Calculated properties

At the r2SCAN level, Sc3Ni3Zn in Cmcm, #63 (remark: metallic, and in good metals electrons carry most of the heat) shows a Pugh's ratio B/G of 3.01, a compressional wave velocity of 5.37 km/s, a transverse speed of sound of 2.58 km/s, a v_m of 2.90 km/s, a T_D of 343 K and a theoretical minimum κ_L of 0.92 W/mK. At the r2SCAN level, YMg5Rh in Cmcm, #63 (remark: metallic, and in good metals electrons carry most of the heat) shows a Pugh's ratio B/G of 1.96, a compressional wave velocity of 5.15 km/s, a transverse speed of sound of 2.84 km/s, a v_m of 3.16 km/s, a T_D of 338 K and a theoretical minimum κ_L of 0.77 W/mK. At the r2SCAN level, Ti2PdPt9 in P4/mmm, #123 (remark: metallic, and in good metals electrons carry most of the heat) shows a Pugh's ratio B/G of 2.65, a compressional wave velocity of 4.59 km/s, a transverse speed of sound of 2.30 km/s, a v_m of 2.58 km/s, a T_D of 311 K and a theoretical minimum κ_L of 0.84 W/mK. At the r2SCAN level, V4Zn2CN in P-3m1, #164 (remark: metallic, and in good metals electrons carry most of the heat) shows a Pugh's ratio B/G of 1.45, a compressional wave velocity of 7.16 km/s, a transverse speed of sound of 4.30 km/s, a v_m of 4.75 km/s, a T_D of 623 K and a theoretical minimum κ_L of 1.7 W/mK. According to r2SCAN+U, Ca3ZnMnO6 in R-3c, #167 has a Pugh's ratio B/G of 1.80, a compressional wave velocity of 7.33 km/s, a transverse speed of sound of 4.14 km/s, a v_m of 4.60 km/s, a T_D of 606 K and a theoretical minimum κ_L of 1.7 W/mK. According to r2SCAN+U, SrLa2Mn2O7 in I4mm, #107 (remark: metallic, and in good metals electrons carry most of the heat) has a Pugh's ratio B/G of 1.91, a compressional wave velocity of 6.45 km/s, a transverse speed of sound of 3.58 km/s, a v_m of 3.99 km/s, a T_D of 507 K and a theoretical minimum κ_L of 1.4 W/mK. At the r2SCAN level, RbTeF5 in Pnma, #62 shows a Pugh's ratio B/G of 1.90, a compressional wave velocity of 2.61 km/s, a transverse speed of sound of 1.45 km/s, a v_m of 1.61 km/s, a T_D of 184 K and a theoretical minimum κ_L of 0.45 W/mK. According to r2SCAN+rVV10, Rb3Cu2Cl7 in Ccce, #68 has a Pugh's ratio B/G of 2.18, a compressional wave velocity of 3.31 km/s, a transverse speed of sound of 1.77 km/s, a v_m of 1.98 km/s, a T_D of 199 K and a theoretical minimum κ_L of 0.44 W/mK.